Computed values

Crystal	Symmetry	System	Functional	Result
SiAsSe	C2/m	-	r²SCAN+rVV10	net magnetic moment μ 0.00 μ_B/atom
Hf₃Bi₂Sb	Cmcm	(041) slab	r²SCAN+rVV10	work function φ 4.16 eV